Calculated properties

- Pd2Pt4Cu3 (P3m1, no. 156): r²SCAN interband part of Im ε(ω) at a photon energy of 0.5 eV 115, interband part of Im ε(ω) at a photon energy of 0.75 eV 55, interband part of Im ε(ω) at a photon energy of 1 eV 33, interband part of Im ε(ω) at a photon energy of 1.25 eV 25, interband part of Im ε(ω) at a photon energy of 1.5 eV 22, interband part of Im ε(ω) at a photon energy of 2 eV 17
- AgPdO(AsO4) (C2/c): r²SCAN interband part of Im ε(ω) at a photon energy of 3 eV 3.9, interband part of Im ε(ω) at a photon energy of 5 eV 3.2
- Ca5InGa2 (I4/mcm, no. 140): r²SCAN interband part of Im ε(ω) at a photon energy of 3 eV 3.4, interband part of Im ε(ω) at a photon energy of 5 eV 6.3
- Y2Pd3Au4 (C2/m, no. 12): r²SCAN interband part of Im ε(ω) at a photon energy of 0.5 eV 52, interband part of Im ε(ω) at a photon energy of 0.75 eV 36, interband part of Im ε(ω) at a photon energy of 1 eV 30, interband part of Im ε(ω) at a photon energy of 1.25 eV 24, interband part of Im ε(ω) at a photon energy of 1.5 eV 16, interband part of Im ε(ω) at a photon energy of 2 eV 14